Calculated properties

CaPPd (P-6m2) / DFT-r2SCAN / reflectance at a wavelength of 450 nm 38 % / reflectance at a wavelength of 550 nm 51 % / reflectance at a wavelength of 633 nm 37 % / reflectance at a wavelength of 650 nm 35 %
Hf2V3Ir (R-3m) / DFT-r2SCAN / reflectance at a wavelength of 450 nm 57 % / reflectance at a wavelength of 550 nm 64 % / reflectance at a wavelength of 633 nm 67 % / reflectance at a wavelength of 650 nm 67 %
IrSiZn$_2$ (P6$_3$/mmc) / DFT-r2SCAN / reflectance at a wavelength of 450 nm 41 % / reflectance at a wavelength of 550 nm 42 % / reflectance at a wavelength of 633 nm 41 % / reflectance at a wavelength of 650 nm 39 %
Am2Bi (I4/mmm) / r²SCAN+rVV10 / reflectance at a wavelength of 450 nm 37 % / reflectance at a wavelength of 550 nm 35 % / reflectance at a wavelength of 633 nm 33 % / reflectance at a wavelength of 650 nm 33 %
Sc5NiAl4 (P4/mmm) / DFT-r2SCAN / reflectance at a wavelength of 450 nm 50 % / reflectance at a wavelength of 550 nm 55 % / reflectance at a wavelength of 633 nm 58 % / reflectance at a wavelength of 650 nm 58 %
Ba$_2$Bi$_2$In (Cmc2$_1$) / r²SCAN+rVV10 / reflectance at a wavelength of 450 nm 44 % / reflectance at a wavelength of 550 nm 40 % / reflectance at a wavelength of 633 nm 38 % / reflectance at a wavelength of 650 nm 37 %
In$_3$IrMg$_3$Rh$_2$ (P-62m) / DFT-r2SCAN / reflectance at a wavelength of 450 nm 42 % / reflectance at a wavelength of 550 nm 51 % / reflectance at a wavelength of 633 nm 48 % / reflectance at a wavelength of 650 nm 48 %
SbSn$_2$ (I4/mmm) / r²SCAN+rVV10 / reflectance at a wavelength of 450 nm 85 % / reflectance at a wavelength of 550 nm 82 % / reflectance at a wavelength of 633 nm 79 % / reflectance at a wavelength of 650 nm 78 %
PW (P-6m2) / DFT-r2SCAN / reflectance at a wavelength of 450 nm 41 % / reflectance at a wavelength of 550 nm 43 % / reflectance at a wavelength of 633 nm 47 % / reflectance at a wavelength of 650 nm 47 %
Pd$_5$Pt$_2$Ti$_5$ (C2/m) / DFT-r2SCAN / reflectance at a wavelength of 450 nm 54 % / reflectance at a wavelength of 550 nm 53 % / reflectance at a wavelength of 633 nm 54 % / reflectance at a wavelength of 650 nm 53 %
BaCa2Pt9 (R-3m) / DFT-r2SCAN / reflectance at a wavelength of 450 nm 55 % / reflectance at a wavelength of 550 nm 63 % / reflectance at a wavelength of 633 nm 62 % / reflectance at a wavelength of 650 nm 62 %
GeHf (Pnma) / DFT-r2SCAN / reflectance at a wavelength of 450 nm 45 % / reflectance at a wavelength of 550 nm 49 % / reflectance at a wavelength of 633 nm 51 % / reflectance at a wavelength of 650 nm 52 %
Ag$_3$In$_3$Zr$_2$ (Pmmm) / DFT-r2SCAN / reflectance at a wavelength of 450 nm 44 % / reflectance at a wavelength of 550 nm 44 % / reflectance at a wavelength of 633 nm 43 % / reflectance at a wavelength of 650 nm 43 %
AsS$_4$Y$_5$ (Immm) / DFT-r2SCAN / reflectance at a wavelength of 450 nm 10 % / reflectance at a wavelength of 550 nm 42 % / reflectance at a wavelength of 633 nm 77 % / reflectance at a wavelength of 650 nm 79 %
Ge$_3$InSr$_2$Zn$_4$ (P-4m2) / DFT-r2SCAN / reflectance at a wavelength of 450 nm 54 % / reflectance at a wavelength of 550 nm 47 % / reflectance at a wavelength of 633 nm 49 % / reflectance at a wavelength of 650 nm 49 %
Ca$_2$GeRh$_3$ (R-3m) / DFT-r2SCAN / reflectance at a wavelength of 450 nm 58 % / reflectance at a wavelength of 550 nm 61 % / reflectance at a wavelength of 633 nm 62 % / reflectance at a wavelength of 650 nm 62 %
SeY (P6$_3$/mmc) / DFT-r2SCAN / reflectance at a wavelength of 450 nm 40 % / reflectance at a wavelength of 550 nm 60 % / reflectance at a wavelength of 633 nm 65 % / reflectance at a wavelength of 650 nm 64 %
AgAu$_2$Bi (P4/mmm) / DFT-r2SCAN / reflectance at a wavelength of 450 nm 60 % / reflectance at a wavelength of 550 nm 63 % / reflectance at a wavelength of 633 nm 66 % / reflectance at a wavelength of 650 nm 66 %
ErNiB₄ (Pbam) / DFT-r2SCAN / reflectance at a wavelength of 450 nm 38 % / reflectance at a wavelength of 550 nm 37 % / reflectance at a wavelength of 633 nm 42 % / reflectance at a wavelength of 650 nm 42 %
Rh$_5$SbSc$_2$ (Pbam) / DFT-r2SCAN / reflectance at a wavelength of 450 nm 55 % / reflectance at a wavelength of 550 nm 58 % / reflectance at a wavelength of 633 nm 56 % / reflectance at a wavelength of 650 nm 56 %
Hf$_4$Ru$_3$Zn (Pmmm) / DFT-r2SCAN / reflectance at a wavelength of 450 nm 48 % / reflectance at a wavelength of 550 nm 52 % / reflectance at a wavelength of 633 nm 58 % / reflectance at a wavelength of 650 nm 58 %
Se$_3$Te$_2$Tl$_2$ (C2/m) / r²SCAN+rVV10 / reflectance at a wavelength of 450 nm 38 % / reflectance at a wavelength of 550 nm 35 % / reflectance at a wavelength of 633 nm 35 % / reflectance at a wavelength of 650 nm 35 %
AgSnSr$_2$ (P4/mmm) / DFT-r2SCAN / reflectance at a wavelength of 450 nm 48 % / reflectance at a wavelength of 550 nm 52 % / reflectance at a wavelength of 633 nm 54 % / reflectance at a wavelength of 650 nm 56 %
AgMgPdZn (F-43m) / DFT-r2SCAN / reflectance at a wavelength of 450 nm 37 % / reflectance at a wavelength of 550 nm 90 % / reflectance at a wavelength of 633 nm 95 % / reflectance at a wavelength of 650 nm 95 %
RhGeSb (P21/c) / DFT-r2SCAN / reflectance at a wavelength of 450 nm 51 % / reflectance at a wavelength of 550 nm 47 % / reflectance at a wavelength of 633 nm 42 % / reflectance at a wavelength of 650 nm 42 %
CaGaRh (Pnma) / DFT-r2SCAN / reflectance at a wavelength of 450 nm 49 % / reflectance at a wavelength of 550 nm 55 % / reflectance at a wavelength of 633 nm 58 % / reflectance at a wavelength of 650 nm 57 %
LaSiV (P4/nmm) / DFT-r2SCAN / reflectance at a wavelength of 450 nm 47 % / reflectance at a wavelength of 550 nm 45 % / reflectance at a wavelength of 633 nm 50 % / reflectance at a wavelength of 650 nm 51 %
Sr3Pd4Si2 (C2/m) / DFT-r2SCAN / reflectance at a wavelength of 450 nm 45 % / reflectance at a wavelength of 550 nm 52 % / reflectance at a wavelength of 633 nm 61 % / reflectance at a wavelength of 650 nm 63 %
Ga$_5$IrNi$_4$ (P4/mmm) / DFT-r2SCAN / reflectance at a wavelength of 450 nm 44 % / reflectance at a wavelength of 550 nm 42 % / reflectance at a wavelength of 633 nm 46 % / reflectance at a wavelength of 650 nm 48 %
Ag$_4$Al$_2$Mg (I4/mmm) / DFT-r2SCAN / reflectance at a wavelength of 450 nm 66 % / reflectance at a wavelength of 550 nm 71 % / reflectance at a wavelength of 633 nm 69 % / reflectance at a wavelength of 650 nm 68 %
AsC$_2$Nb$_4$Sb (P-6m2) / DFT-r2SCAN / reflectance at a wavelength of 450 nm 48 % / reflectance at a wavelength of 550 nm 55 % / reflectance at a wavelength of 633 nm 56 % / reflectance at a wavelength of 650 nm 58 %
Ag$_4$InY (F-43m) / DFT-r2SCAN / reflectance at a wavelength of 450 nm 72 % / reflectance at a wavelength of 550 nm 76 % / reflectance at a wavelength of 633 nm 76 % / reflectance at a wavelength of 650 nm 75 %